CsCl-type RuSi (Pm-3m), (211) surface by r²SCAN -> surface energy 2.0 J/m²
GeSc2Te (R-3m), temperature: 300, mass of: Te, mass: 18.0 by Boltzmann equation in r²SCAN, with Te's mass set to 18 (remark: without scattering by electrons; metallic, and in good metals electrons carry most of the heat; the lattice part leaves out scattering by electrons, so may be too high) -> orientation-averaged phonon thermal conductivity at 300 K from the Boltzmann transport equation using r²SCAN and a modified mass for one element 11.99 W/(m K), largest principal value of the r2SCAN BTE lattice thermal conductivity tensor at 300 K with the mass of one element artificially altered 12.98 W/(m K), smallest principal component of the lattice thermal conductivity tensor at 300 K from the Boltzmann transport equation with r²SCAN and a modified mass for one element 10.02 W/(m K), ratio of κph along the most conductive direction to that along the least conductive at 300 K with one element assigned a different mass (Boltzmann transport, r²SCAN meta-GGA) 1.29, isotopically pure average lattice thermal conductivity at 300 K (r2SCAN, BTE, one element's mass changed) 12.62 W/(m K), κph,a (300 K, r2SCAN BTE, modified mass for one atomic species) 12.98 W/(m K)
GeHLaZn (P3m1) by r²SCAN+rVV10 -> lattice thermal conductivity along the a axis at 300 K from the Boltzmann transport equation with r2SCAN 10.93 W/(m K), lattice thermal conductivity along the b axis at 300 K (BTE, r2SCAN) 10.93 W/(m K), κL along c at 300 K (r2SCAN-BTE) 7.39 W/(m K), MFP below which phonons contribute 50% of κ_lat at 300 K (r²SCAN, BTE) 48.0 nm, isotopically pure average lattice thermal conductivity at 300 K (r2SCAN, BTE) 10.18 W/(m K), r2SCAN BTE 4ph share of heat-carrying phonon scattering at T = 300 K 8.0 %
orthorhombic O3PbSr by G₀W₀@r²SCAN (with r²SCAN's spin-orbit coupling added) -> smallest direct bandgap in single-shot GW (G₀W₀) with spin–orbit effects 1.56 eV, calculated ΔEg (direct minus fundamental, SOC-corrected G0W0) 0.00 eV